Calculated properties

1. reaction Mo(C6H6)2* → Mo(cyclo[CCHCHCHCHCH])(C6H6)* + H* on Mo(110) precovered with 9.1 NH per nm², periodic surface cell of 1.75 square nanometres: rev-vdW-DF2 (remark: this method missed its lab check on clean surfaces' barriers; the layer rearranges into a higher form than its reference, and a lower one may exist; the barrier may be too high, as the path starts above the reactants' lowest state) barrier height from the adsorbed reactant to the transition state 0.72 eV
2. pristine Cu(111), tricarbonyl(2,3-dimethylbutadiene)ruthenium adsorbed on a full inhibitor layer of pyridine (bound by pyridine → C5H4N* + ½ H2; 4.7 per nm²), 1.48 nm² periodic slab model: r2SCAN+rVV10 smallest separation between an C atom of the molecule and an H atom of an inhibitor 2.68 angstrom, vertical distance of the precursor's Ru above the undisturbed layer's highest heavy atom 3.8 angstrom, Bader charge of the adsorbate -0.01 e
3. gas-phase reaction In(allyl)Cl2 → InCl2 + allyl: a collision-limit estimate on r2SCAN-D4//PBE0-D3(BJ) (remark: not checked against measurements) log10 of the upper-bound first-order rate constant (s⁻¹) in the high-pressure limit at 200 °C 0.1, log10 of the upper-bound first-order rate constant (s⁻¹) in the high-pressure limit at 300 °C 3.3, log10 of the upper-bound first-order rate constant (s⁻¹) in the high-pressure limit at 400 °C 5.6
4. amorphous In-Ga-Zn oxide (In:Ga:Zn = 10:1:1), O atom (neighbours In at 2.11 Å (which has 6 O), In at 2.12 Å (4 O), Zn at 2.13 Å (4 O), In at 2.28 Å (3 O); 3.35 Å from the defect) at an O vacancy (charge 0; the missing O was bonded to 3 In; nearest metals In at 1.3 Å, In at 1.9 Å, In at 2.5 Å, In at 3.6 Å and In at 3.6 Å): r2SCAN (remark: not checked against measurements; a learned potential made the glass; includes a lasting rearrangement of the glass; with the core hole its sign may differ) O 1s XPS binding energy shift (initial-state approximation) referenced to the mean of all O sites in the defect-free film 0.67 eV, initial-state O 1s core-level shift (CLS) from the same atom's binding energy in the pristine structure 0.80 eV